[DFT (PBEsol)] ZrWMo2Si8 in P4/mmm: lowest optical phonon at the zone centre (negative if imaginary) = 100.7 cm⁻¹, resistivity from phonons at 300 K (in the basal plane) = 18.22 μΩ cm, resistivity from phonons at 300 K (along c) = 64.47 μΩ cm, electron-phonon coupling constant λ = 0.378, electrons' mean free path at 300 K = 14.34 nm
[DFT (PBEsol)] CrAg5 in Cmmm: lowest optical phonon at the zone centre (negative if imaginary) = 100.8 cm⁻¹
[PET-MAD-S 1.6 (machine-learned potential)] SiGe4C in P3m1, +2.25% [1-100] uniaxial strain: volume = 18.9 Å³ per atom
[DFT-LDA] Ag5BiF8 in C2/m (remark: doubtful: it includes the strain energy of another functional's geometry): formation energy = -1.30 eV per atom
[DFT-LDA] YAl2Ge2 in P-3m1 (remark: doubtful: it includes the strain energy of another functional's geometry): formation energy = -0.47 eV per atom
[DFT-LDA] ordered Ca3Mg0.5Cd1.5Al in I4mm: density of states within about 0.4 eV of the Fermi level = 0.619 states/eV per atom
[r2SCAN meta-GGA] In2Ga3Al2Sb7 in R3m: lowest optical phonon at the zone centre (negative if imaginary) = 24.89 cm⁻¹, mean lattice thermal conductivity at 300 K = 12.34 W/(m K), lattice thermal conductivity across the c axis at 300 K = 14.39 W/(m K), lattice thermal conductivity along the c axis at 300 K = 8.252 W/(m K), mean lattice thermal conductivity at 300 K with a single isotope of each element = 12.51 W/(m K)
[vdW-DF-C09] Zr2ZnN in R-3m: density of states within about 0.2 eV of the Fermi level = 0.575 states/eV per atom, mean Fermi velocity = 3.495 10⁵ m/s